DFT results

r²SCAN+D4 predicts that SiSe (Pnma) has a volume of 22.0 Å^3/atom.

r²SCAN+U predicts that MnNiLiO₄ (Imma) (remark: without scattering by spins) has a r2SCAN+U phonon thermal conductivity in the a direction at 300 K from Boltzmann transport theory of 20.88 W m⁻¹ K⁻¹, a κ_lat,b (300 K, BTE, r²SCAN+U) of 23.66 W m⁻¹ K⁻¹, a κL along c at 300 K (r2SCAN+U, phonon BTE) of 16.45 W m⁻¹ K⁻¹, a lattice thermal conductivity along the most conductive direction at 300 K (BTE, r2SCAN+U) of 23.66 W m⁻¹ K⁻¹ and a r2SCAN+U BTE mean phonon thermal conductivity at 300 K neglecting phonon-isotope scattering of 20.77 W m⁻¹ K⁻¹.

r²SCAN+rVV10 gives the (110) facet of ordered HgSn₀.₅Ge₀.₅As₂ (I4̄) a surface energy σ of 0.60 J/m^2.

r2SCAN meta-GGA gives CdAsP (Pna2₁) a volume of 25.2 Å^3/atom.

r2SCAN meta-GGA gives Co₉Ge₄B₂ (I4̄2m) a width of the spectral range with hyperbolic behavior of 0.00 eV, a C* of 6, a L* colour parameter of 77, an a* (+ red, − green) of 0.00, a colour coordinate b* of 6 and a smallest eigenvalue of the plasma frequency tensor of 2.00 eV.

HSE06 hybrid DFT gives Ca₂PF (Pmmn) a 300 K lattice thermal conductivity (LTC) along a from the Peierls–Boltzmann equation using HSE06 of 5.62 W m⁻¹ K⁻¹, a phononic thermal conductivity κph parallel to the crystallographic b axis at 300 K from the BTE at the HSE06 level of 7.04 W m⁻¹ K⁻¹, a phonon thermal conductivity along c at 300 K from Boltzmann transport calculations with the HSE06 hybrid functional of 4.88 W m⁻¹ K⁻¹, a MFP below which phonons contribute 50% of κ_lat at 300 K (HSE06, BTE) of 14.6 nm, a κL,avg (300 K, isotopically pure, BTE, HSE06) of 5.91 W m⁻¹ K⁻¹ and a fraction of the scattering of heat-carrying phonons arising from four-phonon (4ph) processes in an HSE06 Boltzmann transport calculation at 300 K of 12.7 %.

DFT-LDA gives the (011) facet of VMgLiO₄ (Cmcm) a surface energy σ of 0.92 J/m^2.

r2SCAN meta-GGA gives Al₄CdSb₄S (I4̄) a formation enthalpy of -0.33 eV per atom.